DFT results

[HSE06] KNbTe2 (No. 194): calculated minimum direct band gap = 0.97 eV, calculated band gap in the presence of spin-orbit coupling = 0.83 eV
[r2SCAN+rVV10] La3CBi(210) surface (No. 221): E_vac − E_F = 2.66 eV
[r2SCAN+rVV10] CsSr6N12 (No. 139): atomic volume = 17.3 A^3/atom
[the study of adsorption in HSE06+D4 (starting from r2SCAN's structures)] CaZrO3 (R-3), (0001) surface, slab: large: adsorption energy of fluorine from HSE06 with the D4 dispersion correction = 1.58 eV
[r2SCAN] ScTi8B18 (No. 191), O_{i}: interstitial oxygen binding energy = -1.69 eV, relaxation volume Ω_rel of an interstitial oxygen atom = 11.0 Å^3, net cell magnetic moment change ΔM for one added O atom = 0.00 Bohr magnetons
[DD-r2SCANH with spin-orbit coupling] BaCuP (Pnma): calculated E_gap = 1.65 eV
[r2SCAN] Fe10Si3Te3 (P21/m) (remark: the magnetic order is undecided): largest atom-resolved magnetic moment = 2.99 Bohr magnetons, μ_0M_s = 0.00 T, absolute value of the spin polarization at E_F = 0.00 %, energy of the lowest non-ferromagnetic order relative to the ferromagnetic state = -2 meV per magnetic atom
[r2SCAN+U] Ni8CrGe7Te8O48 (No. 5): modulus of rigidity = 82 GPa, tensile modulus = 210 GPa
[r2SCAN+rVV10] V16Mo16O87Se (No. 160): enthalpy of formation = -2.16 eV atom⁻¹
[r2SCAN] BaO6 (barium ozonide) (No. 92): D_calc = 2.31 g/cm³, decomposition energy ΔE_d (compound minus competing phases) = 177 meV atom⁻¹, atomization energy per atom = 3.46 eV atom⁻¹
[r2SCAN+rVV10] Nd3AsTe3 (No. 214): modulus of rigidity = 28 GPa, tensile modulus = 68 GPa
[r2SCAN] Ti4CuAu3(001) surface (No. 25): E_surf = 1.69 J/m^2
[HSE06] orthorhombic indium orthovanadate: calculated E_gap = 4.70 eV
[HSE06] CaMg2Te3 (No. 194): calculated minimum direct band gap = 2.90 eV
[r2SCAN] SnB4O7 (tin(II) tetraborate) (No. 9): D_calc = 2.99 g/cm³, decomposition energy ΔE_d (compound minus competing phases) = 23 meV atom⁻¹, atomization energy per atom = 6.34 eV atom⁻¹ [observed: SnB4O7 (β, Pmn21): density = 4.44 g/cm³ (calculated from X-ray cell)]
[HSE06] YHF2 (No. 11): net magnetization = 0.00 Bohr magnetons per atom
[r2SCAN+rVV10] ordered Cs0.5Na0.5Mg4SbTe3(01-12) surface (No. 164): semilocal ionization energy = 4.48 eV, electron affinity (semilocal DFT) = 2.96 eV
[RPBE] NiPt6Al (P4/mmm), (112) surface: H adsorption energy (RPBE) = -0.44 eV, ΔE_OH* (RPBE) = 0.02 eV, RPBE adsorption energy of H relative to that of OH = -0.46 eV
[r2SCAN] Zn2TiO4 (P4122): calculated E_gap = 2.79 eV [observed: Zn2TiO4 (cubic inverse spinel, Fd-3m): optical gap = 3.44 eV (direct Tauc plot, phase assigned within multiphase powder, diffuse reflectance Tauc plot)]
[r2SCAN] CaIrZn (No. 63): bulk modulus K = 96 GPa
[r2SCANh] Sr16PtSn7O32 (No. 10): atomic volume = 14.6 A^3/atom
[r2SCAN] NiPtBe2 (No. 225): atomic volume = 10.1 A^3/atom
[HSE06, as a correction to r2SCAN+rVV10] LiF2 (Pnnm), (101) surface: ionization energy (HSE06) = 10.47 eV, E_vac − E_CBM (HSE06, most stable face) = 6.42 eV
[HSEsol] Sr2CaMg4Be2N6 (No. 8): atomic volume = 13.6 A^3/atom